First-principles data

amorphous Ga-Zn-O with Ga:Zn = 2:1, Zn atom (neighbours O at 1.94, 1.97, 1.97 and 2.34 Å; nearest metal Ga at 2.98 Å; 3.84 Å from the defect) at an O vacancy (charge +1; the missing O was bonded to 2 Ga and 1 Zn; nearest metals Ga at 1.7 Å, Zn at 2.3 Å, Ga at 3.1 Å, Ga at 3.3 Å and Ga at 3.4 Å); r2SCAN meta-GGA (remark: a learned potential made the glass; it may ionize in a larger cell; this form is never the stable one in HSE06); s-projected atomic spin population (PAW sphere): 0.005 electrons; p component of the local spin magnetization in the PAW sphere: 0.002 electrons; spin-up minus spin-down d occupation in the atom's PAW sphere: 0.002 electrons
amorphous In-Zn oxide (In:Zn = 2:1), In atom (neighbours O at 2.02, 2.07, 2.10, 2.29 and 2.37 Å; nearest metal Zn at 2.78 Å; 2.72 Å from the defect) at an O vacancy with one H 3.6 Å away (charge 0; as H on metal; the missing O was bonded to 3 In; the metals nearest to the vacant site are In at 2.0 Å, In at 2.0 Å, In at 2.7 Å, In at 3.4 Å and In at 3.5 Å); HSE06 on r2SCAN geometries (remark: a learned potential made the glass; it may ionize in a larger cell; this form is never the stable one in HSE06); s-projected atomic spin population (PAW sphere): -0.001 electrons; p component of the local spin magnetization in the PAW sphere: 0.002 electrons; spin-up minus spin-down d occupation in the atom's PAW sphere: 0.004 electrons
InGaZnO4 in a low-density amorphous state at 4.75 g/cm³, O atom (neighbours Zn at 1.86 Å (which has 4 O), Zn at 1.91 Å (4 O), In at 2.05 Å (3 O); 5.09 Å from the defect) at an O vacancy holding one H (charge 0; as H on metal; the missing O was bonded to 1 Ga and 2 Zn; nearest metals Ga at 1.7 Å, Zn at 2.8 Å, Zn at 2.8 Å, In at 3.0 Å and In at 3.6 Å); LAK on r2SCAN geometries (remark: a learned potential made the glass; this form is never the stable one in HSE06); s-projected atomic spin population (PAW sphere): 0.007 electrons; p component of the local spin magnetization in the PAW sphere: 0.058 electrons
amorphous mixed oxide of indium, gallium and zinc in the atomic proportions 10:1:1, In atom (neighbours O at 2.11, 2.13, 2.16 and 2.22 Å; nearest metal In at 3.13 Å; 1.75 Å from the defect) with the most spin in its sphere at an O vacancy (charge +1; the missing O was bonded to 2 In and 1 Ga; nearest metals In at 1.8 Å, In at 2.2 Å, Ga at 2.8 Å, In at 3.2 Å and In at 3.5 Å); HSE06 on r2SCAN geometries (remark: a learned potential made the glass; it may ionize in a larger cell; this form is never the stable one in HSE06); s-projected atomic spin population (PAW sphere): 0.164 electrons; p component of the local spin magnetization in the PAW sphere: 0.087 electrons; spin-up minus spin-down d occupation in the atom's PAW sphere: 0.006 electrons
amorphous mixed oxide of indium, gallium and zinc in the atomic proportions 1:1:2, In atom (neighbours O at 2.07, 2.08, 2.11 and 2.12 Å; nearest metal Zn at 2.91 Å; 4.34 Å from the defect) at an O vacancy with one H 3.6 Å away (charge 0; as H on metal; the missing O was bonded to 1 In, 1 Ga and 2 Zn; the metals nearest to the vacant site are In at 2.0 Å, In at 2.0 Å, Zn at 2.1 Å, Ga at 2.6 Å and Zn at 3.3 Å); LAK on r2SCAN geometries (remark: a learned potential made the glass; it may ionize in a larger cell; this form is never the stable one in HSE06); s-projected atomic spin population (PAW sphere): 0.004 electrons; p component of the local spin magnetization in the PAW sphere: 0.000 electrons; spin-up minus spin-down d occupation in the atom's PAW sphere: 0.000 electrons
amorphous Ga-Zn-O with Ga:Zn = 1:5, Zn atom (neighbours O at 1.93, 1.99, 2.03 and 2.05 Å; nearest metal Zn at 2.79 Å; 2.67 Å from the defect) at an O vacancy holding one H (charge 0; as H on metal; the missing O was bonded to 1 Ga and 2 Zn; nearest metals Zn at 1.8 Å, Zn at 2.1 Å, Zn at 2.7 Å, Ga at 2.7 Å and Zn at 2.8 Å); LAK on r2SCAN geometries (remark: a learned potential made the glass; this form is never the stable one in HSE06); s-projected atomic spin population (PAW sphere): 0.003 electrons; p component of the local spin magnetization in the PAW sphere: 0.002 electrons; spin-up minus spin-down d occupation in the atom's PAW sphere: 0.003 electrons
amorphous In-Zn-O with In:Zn = 5:1, H atom (neighbours Zn at 1.79 Å (which has 4 O), In at 2.03 Å (4 O); nearest O at 2.67 and 2.70 Å) at an O vacancy with one H 2.6 Å away (charge 0; as H on metal; the missing O was bonded to 3 In; the metals nearest to the vacant site are In at 2.0 Å, In at 2.1 Å, In at 2.3 Å, Zn at 3.3 Å and Zn at 3.3 Å); HSE06 on r2SCAN geometries (remark: a learned potential made the glass; it may ionize in a larger cell; this form is never the stable one in HSE06); s-projected atomic spin population (PAW sphere): 0.008 electrons
amorphous mixed oxide of indium, gallium and zinc in the atomic proportions 3:2:1, O atom (neighbours In at 2.09 Å (which has 4 O), In at 2.10 Å (5 O), In at 2.14 Å (6 O); 2.94 Å from the defect) at an O vacancy with one H 3.3 Å away (charge 0; as H on metal; the missing O was bonded to 1 Ga and 3 Zn; the metals nearest to the vacant site are Ga at 1.7 Å, In at 1.9 Å, Zn at 2.2 Å, Ga at 3.3 Å and In at 3.8 Å); LAK on r2SCAN geometries (remark: a learned potential made the glass; this form is never the stable one in HSE06); s-projected atomic spin population (PAW sphere): 0.008 electrons; p component of the local spin magnetization in the PAW sphere: 0.068 electrons
amorphous mixed oxide of indium, gallium and zinc in the atomic proportions 2:3:1, O atom (neighbours Ga at 1.92 Å (which has 4 O), Zn at 1.98 Å (4 O), In at 2.13 Å (5 O), Ga at 2.17 Å (5 O); 2.05 Å from the defect) at an O vacancy with one H 3.4 Å away (charge 0; as H on metal; the missing O was bonded to 2 In and 2 Ga; the metals nearest to the vacant site are In at 2.2 Å, In at 2.3 Å, Zn at 2.4 Å, In at 2.7 Å and Ga at 3.2 Å); r2SCAN meta-GGA (remark: a learned potential made the glass; this form is never the stable one in HSE06); s-projected atomic spin population (PAW sphere): 0.005 electrons; p component of the local spin magnetization in the PAW sphere: 0.030 electrons
amorphous In-Ga-O with In:Ga = 1:2, In atom (neighbours O at 2.05, 2.09, 2.11 and 2.11 Å; nearest metal Ga at 3.18 Å; 4.82 Å from the defect) at an O vacancy holding one H (charge 0; as H on metal; the missing O was bonded to 1 In and 2 Ga; nearest metals Ga at 1.8 Å, In at 2.2 Å, Ga at 2.3 Å, Ga at 3.3 Å and Ga at 3.7 Å); LAK on r2SCAN geometries (remark: a learned potential made the glass; this form is never the stable one in HSE06); s-projected atomic spin population (PAW sphere): 0.001 electrons; p component of the local spin magnetization in the PAW sphere: 0.005 electrons; spin-up minus spin-down d occupation in the atom's PAW sphere: 0.007 electrons
amorphous mixed oxide of indium, gallium and zinc in the atomic proportions 2:1:1, In atom (neighbours O at 2.06, 2.15, 2.21 and 2.27 Å; H at 2.25 Å; nearest metal In at 3.03 Å; 2.02 Å from the defect) with the most spin in its sphere at an O vacancy holding one H (charge 0; as H on metal; the missing O was bonded to 3 In and 1 Zn; nearest metals In at 2.0 Å, In at 2.1 Å, In at 2.4 Å, Zn at 2.5 Å and Zn at 3.5 Å); r2SCAN meta-GGA (remark: a learned potential made the glass; it may ionize in a larger cell; this form is never the stable one in HSE06); s-projected atomic spin population (PAW sphere): 0.071 electrons; p component of the local spin magnetization in the PAW sphere: 0.051 electrons; spin-up minus spin-down d occupation in the atom's PAW sphere: 0.008 electrons
amorphous mixed oxide of indium, gallium and zinc in the atomic proportions 3:1:2, Ga atom (neighbours O at 1.85, 1.86, 1.87 and 1.87 Å; nearest metal In at 3.03 Å; 4.89 Å from the defect) at an O vacancy holding one H (charge 0; as H on metal; the missing O was bonded to 2 In and 1 Ga; nearest metals Ga at 1.8 Å, In at 2.4 Å, In at 2.5 Å, Ga at 3.1 Å and Zn at 3.2 Å); r2SCAN meta-GGA (remark: a learned potential made the glass; it may ionize in a larger cell; this form is never the stable one in HSE06); s-projected atomic spin population (PAW sphere): 0.006 electrons; p component of the local spin magnetization in the PAW sphere: 0.004 electrons; spin-up minus spin-down d occupation in the atom's PAW sphere: 0.001 electrons
amorphous In-Ga-O with In:Ga = 1:1, O atom (neighbours Ga at 1.84 Å (which has 4 O), In at 2.05 Å (3 O), In at 2.19 Å (5 O); 1.9 Å from the defect) at an O vacancy with one H 3.4 Å away (charge 0; as H on metal; the missing O was bonded to 3 In and 1 Ga; the metals nearest to the vacant site are In at 1.6 Å, Ga at 2.2 Å, In at 2.3 Å, In at 3.3 Å and Ga at 3.6 Å); HSE06 on r2SCAN geometries (remark: a learned potential made the glass; this form is never the stable one in HSE06); s-projected atomic spin population (PAW sphere): 0.005 electrons; p component of the local spin magnetization in the PAW sphere: 0.073 electrons
amorphous Ga-Zn-O with Ga:Zn = 1:2, Zn atom (neighbours O at 1.94, 1.96, 2.05 and 2.14 Å; nearest metal Ga at 2.89 Å; 5.11 Å from the defect) at an O vacancy with one H 2.9 Å away (charge 0; as H on metal; the missing O was bonded to 1 Ga and 3 Zn; the metals nearest to the vacant site are Zn at 1.7 Å, Zn at 1.9 Å, Ga at 3.4 Å, Zn at 3.4 Å and Ga at 3.6 Å); HSE06 on r2SCAN geometries (remark: a learned potential made the glass; this form is never the stable one in HSE06); s-projected atomic spin population (PAW sphere): 0.002 electrons; p component of the local spin magnetization in the PAW sphere: 0.001 electrons; spin-up minus spin-down d occupation in the atom's PAW sphere: 0.000 electrons
amorphous mixed oxide of indium, gallium and zinc in the atomic proportions 4:1:1, In atom (neighbours O at 2.07, 2.08, 2.12, 2.24 and 2.34 Å; nearest metal Zn at 3.00 Å; 2.47 Å from the defect) at an O vacancy with one H 3.5 Å away (charge 0; as H on metal; the missing O was bonded to 2 In, 1 Ga and 1 Zn; the metals nearest to the vacant site are Zn at 1.9 Å, In at 1.9 Å, Zn at 2.7 Å, In at 2.7 Å and In at 3.5 Å); HSE06 on r2SCAN geometries (remark: a learned potential made the glass; it may ionize in a larger cell; this form is never the stable one in HSE06); s-projected atomic spin population (PAW sphere): 0.002 electrons; p component of the local spin magnetization in the PAW sphere: 0.002 electrons; spin-up minus spin-down d occupation in the atom's PAW sphere: 0.001 electrons
amorphous mixed oxide of indium, gallium and zinc in the atomic proportions 1:3:6, O atom (neighbours Ga at 1.84 Å (which has 4 O), Ga at 1.90 Å (4 O), Zn at 2.00 Å (4 O); 2.46 Å from the defect) at an O vacancy with one H 2.4 Å away (charge 0; as H on metal; the missing O was bonded to 1 Ga and 2 Zn; the metals nearest to the vacant site are Zn at 1.6 Å, Ga at 1.8 Å, Ga at 2.7 Å, Zn at 2.9 Å and Zn at 3.4 Å); r2SCAN meta-GGA (remark: a learned potential made the glass; this form is never the stable one in HSE06); s-projected atomic spin population (PAW sphere): 0.004 electrons; p component of the local spin magnetization in the PAW sphere: 0.038 electrons
amorphous In-Ga-Zn oxide (In:Ga:Zn = 1:4:1), Ga atom (neighbours O at 1.81, 1.82, 1.89 and 1.90 Å; nearest metal In at 2.85 Å; 6.15 Å from the defect) at an O vacancy holding one H (charge 0; as H on metal; the missing O was bonded to 3 Ga; nearest metals Ga at 1.8 Å, Ga at 2.1 Å, Ga at 2.3 Å, Zn at 2.8 Å and Ga at 3.1 Å); LAK on r2SCAN geometries (remark: a learned potential made the glass; this form is never the stable one in HSE06); s-projected atomic spin population (PAW sphere): 0.008 electrons; p component of the local spin magnetization in the PAW sphere: 0.006 electrons; spin-up minus spin-down d occupation in the atom's PAW sphere: 0.000 electrons
amorphous In-Ga-Zn oxide (In:Ga:Zn = 1:1:4), Zn atom (neighbours O at 1.90, 1.95, 2.01 and 2.06 Å; nearest metal Zn at 2.81 Å; 4.79 Å from the defect) at an O vacancy holding one H (charge 0; as H on metal; the missing O was bonded to 1 In and 2 Zn; nearest metals Zn at 1.6 Å, In at 2.1 Å, In at 2.5 Å, Ga at 3.0 Å and Zn at 3.0 Å); LAK on r2SCAN geometries (remark: a learned potential made the glass; this form is never the stable one in HSE06); s-projected atomic spin population (PAW sphere): 0.003 electrons; p component of the local spin magnetization in the PAW sphere: 0.003 electrons; spin-up minus spin-down d occupation in the atom's PAW sphere: 0.001 electrons
amorphous Ga2O3 (a-Ga2O3), O atom (neighbours Ga at 1.85 Å (which has 4 O), Ga at 1.88 Å (3 O), Ga at 1.90 Å (5 O); 5.4 Å from the defect) at an O vacancy holding one H (charge 0; as H on metal; the missing O was bonded to 3 Ga; nearest metals Ga at 2.0 Å, Ga at 2.1 Å, Ga at 2.1 Å, Ga at 3.0 Å and Ga at 3.2 Å); r2SCAN meta-GGA (remark: a learned potential made the glass; this form is never the stable one in HSE06); s-projected atomic spin population (PAW sphere): 0.005 electrons; p component of the local spin magnetization in the PAW sphere: 0.049 electrons
amorphous Ga-Zn-O with Ga:Zn = 1:1, O atom (neighbours Ga at 1.90 Å (which has 3 O), Ga at 1.95 Å (4 O), Zn at 1.99 Å (4 O), Zn at 2.15 Å (4 O); 1.58 Å from the defect) at an O vacancy (charge +1; the missing O was bonded to 2 Ga and 1 Zn; nearest metals Ga at 1.6 Å, Ga at 2.0 Å, Zn at 2.4 Å, Zn at 3.1 Å and Zn at 3.2 Å); r2SCAN meta-GGA (remark: a learned potential made the glass; this form is never the stable one in HSE06); s-projected atomic spin population (PAW sphere): 0.005 electrons; p component of the local spin magnetization in the PAW sphere: 0.049 electrons
amorphous Ga-Zn-O with Ga:Zn = 5:1, H atom (neighbours Ga at 1.59 Å (which has 4 O); nearest O at 2.53 and 2.57 Å) at an O vacancy with one H 2.3 Å away (charge 0; as H on metal; the missing O was bonded to 3 Ga; the metals nearest to the vacant site are Ga at 1.6 Å, Ga at 1.7 Å, Ga at 1.9 Å, Zn at 3.2 Å and Ga at 3.3 Å); r2SCAN meta-GGA (remark: a learned potential made the glass; this form is never the stable one in HSE06); s-projected atomic spin population (PAW sphere): 0.004 electrons
amorphous In-Ga-Zn oxide (In:Ga:Zn = 3:1:1), In atom (neighbours O at 2.13, 2.14, 2.17 and 2.38 Å; nearest metal Zn at 3.06 Å; 2.32 Å from the defect) with the most spin in its sphere at an O vacancy holding one H (charge 0; as H on metal; the missing O was bonded to 2 In and 2 Zn; nearest metals Zn at 1.9 Å, In at 2.3 Å, In at 2.3 Å, Zn at 2.5 Å and Zn at 3.1 Å); r2SCAN meta-GGA (remark: a learned potential made the glass; it may ionize in a larger cell; this form is never the stable one in HSE06); s-projected atomic spin population (PAW sphere): 0.142 electrons; p component of the local spin magnetization in the PAW sphere: 0.072 electrons; spin-up minus spin-down d occupation in the atom's PAW sphere: 0.003 electrons
amorphous In-Zn oxide (In:Zn = 1:2), In atom (neighbours O at 2.05, 2.05, 2.14, 2.19 and 2.35 Å; nearest metal Zn at 2.84 Å; 4.97 Å from the defect) at an O vacancy with one H 3.9 Å away (charge 0; as H on metal; the missing O was bonded to 1 In and 3 Zn; the metals nearest to the vacant site are In at 1.9 Å, Zn at 1.9 Å, In at 2.4 Å, In at 2.6 Å and Zn at 3.2 Å); LAK on r2SCAN geometries (remark: a learned potential made the glass; it may ionize in a larger cell; this form is never the stable one in HSE06); s-projected atomic spin population (PAW sphere): 0.001 electrons; p component of the local spin magnetization in the PAW sphere: 0.001 electrons; spin-up minus spin-down d occupation in the atom's PAW sphere: 0.000 electrons
amorphous In-Ga oxide (In:Ga = 1:5), H atom (neighbours Ga at 1.51 Å (which has 3 O), In at 2.17 Å (6 O); nearest O at 2.13 and 2.40 Å) at an O vacancy with one H 3.3 Å away (charge 0; as H on metal; the missing O was bonded to 3 Ga; the metals nearest to the vacant site are Ga at 1.4 Å, Ga at 1.8 Å, Ga at 2.2 Å, Ga at 3.2 Å and Ga at 3.6 Å); r2SCAN meta-GGA (remark: a learned potential made the glass; this form is never the stable one in HSE06); s-projected atomic spin population (PAW sphere): 0.002 electrons